Cu2TeBr6 (R-3, #148), +1.2% uniaxial strain along [1-100]; HSE06+D3 (remark: without LO-TO splitting); highest-frequency Γ mode without LO–TO splitting: 192 cm⁻¹
SbInSe2 (R-3m); PBEsol; V/N: 26.1 Å³ per atom
RbK2ReO4 (I-4); SevenNet-0 (machine-learned potential); Hill shear modulus: 9.60 GPa; Hill-averaged Young's modulus: 26.22 GPa; second-order elastic constant C11: 68.27 GPa; second-order elastic constant C12: 32.04 GPa; second-order elastic constant C13: 26.78 GPa; second-order elastic constant C33: 27.76 GPa
Rb2YScSe4 (P2/m); evGW@r2SCAN; calculated E_gap: 3.82 eV
ordered BaCaSi0.5Ge0.5S4 (Pm, #6); HSE06; calculated lowest direct bandgap: 3.732 eV
AgInTe2 (silver indium ditelluride) (R3m, #160); vdW-DF-cx; bulk elastic modulus: 43 GPa; vs measured: AgInTe2 (chalcopyrite, I-42d): bulk modulus 29.6 GPa
Ba3Zn2 (P-3m1); PET-OMAD-S (machine-learned potential); lowest optical phonon frequency at Γ (imaginary shown as negative): 51.42 cm⁻¹
ordered Cd0.5Zn0.5Se0.5Te0.5 (P3m1, #156); PBEsol; formation energy per atom: -0.46 eV per atom